HMnOCl in Cmc21, neutral O vacancy, 32 atoms per supercell by HSE06 hybrid DFT -> computed widest band gap in the vicinity of the Fermi level 4.542 eV, computed HOMO-LUMO gap 4.542 eV, total spin moment per cell 0.000 μB, highest spin moment of any atom 4.453 μB
La3BiSe2(10-10) surface in P-3m1, slab thickness = 15.2 Å by SevenNet-l3i5 (machine-learned potential) -> surface energy σ 0.78 J/m²
KLuO2(11-20) surface in R-3m, slab thickness = 10.1 Å by HSE06 hybrid DFT -> computed bandgap energy 3.39 eV
NbVO5 in P21/m by PBE0 -> computed widest band gap in the vicinity of the Fermi level 4.288 eV, computed HOMO-LUMO gap 4.288 eV
Cd3SeTe2 in Cc, (010) surface, 20.2 Å film by HISS -> IP 6.10 eV
RhCo4 in I4/mmm, (110) surface, 7.2 Å film by r2SCAN meta-GGA -> magnetic moment per atom 1.74 μB/atom
Nb6WRh(1 0 0) surface in I4/mmm, slab thickness = 6.8 Å by r2SCAN meta-GGA -> surface energy σ 2.53 J/m²
Hf3Zr4TaN8 in R-3m, Sc at the Zr position (site 1 of 2), 1-in-8 replacement by SG4 -> DOS near EF (about ±0.4 eV) 0.312 states/eV per atom
Hg2Zn5Te7 in I-4m2, neutral Te-on-Zn antisite defect (site 2 of 3), 28 atoms per supercell by DSH -> computed widest band gap in the vicinity of the Fermi level 1.017 eV, computed HOMO-LUMO gap 1.017 eV
ScInAl2N4 in C2/m by r2SCAN meta-GGA (remark: doubtful) -> direction-averaged hole mass mh (harmonic mean) 0.570 m₀
Cd2HgSe2Te in Imm2, Bi at the Te position, 1-in-5 replacement by HSE06 hybrid DFT -> computed HOMO-LUMO gap 0.000 eV
Mg2FeO4 in I41/amd, neutral O vacancy, supercell size: 28 atoms, reference: pure elements by HSE06 hybrid DFT (remark: doubtful: it includes the strain energy of another functional's geometry) -> formation enthalpy -0.69 eV
Ag2F5(1 0 0) surface in C2/c, slab thickness = 13.5 Å by SevenNet-0 (machine-learned potential) -> surface energy σ 0.06 J/m²
CdHg4SSe4 in I-4m2, (100) surface, 6.4 Å film by DFT-LDA -> IP 5.47 eV
InSn3(1 0 0) surface in I4/mmm, slab thickness = 4.7 Å by HSE06 hybrid DFT (remark: doubtful: it includes the strain energy of another functional's geometry) -> surface energy σ 0.28 J/m²
SrCuP in P-6m2, (11-20) surface, 6.1 Å film by r2SCAN meta-GGA -> CBM depth below vacuum 3.02 eV
Pd3CuSe6 in R3, C at the Se position (site 1 of 2), 1-in-24 replacement by HSE06 hybrid DFT -> DOS near EF (about ±0.4 eV) 0.329 states/eV per atom
InGaTe3 in P21/c by HSE06 hybrid DFT -> shortest interatomic distance 2.602 angstrom
YClBr2 in C2/m, two-dimensional crystal, 2 ML by optPBE-vdW -> CBM depth below vacuum 3.64 eV
Cu5Se2O in P21/m by DFT-LDA -> DOS near EF (about ±0.4 eV) 0.383 states/eV per atom
Zr2AgS4 in I41/amd, Hf at the Zr position, 1-in-8 replacement by r2SCAN meta-GGA -> ΔE_sub 0.12 eV
Ba2FeTaO6 in P4/mmm, neutral O vacancy (next to 2 Fe), 30 atoms per supercell by HSE06 hybrid DFT (remark: not the ground state) -> DOS near EF (about ±0.4 eV) 0.057 states/eV per atom, spin polarization around the Fermi energy -79.54 %, total spin moment per cell 13.04 μB, highest spin moment of any atom 3.912 μB
wurtzite-stannite Cu2CdGeS4, Ga at the Ge position, 1-in-4 replacement by HSE06 hybrid DFT (remark: doubtful: it includes the strain energy of another functional's geometry) -> ΔE_sub -0.12 eV
Mg3ScNi4(1 1 0) surface in P4/mmm, slab thickness = 10.9 Å by DFT (PBEsol) -> surface energy σ 1.41 J/m²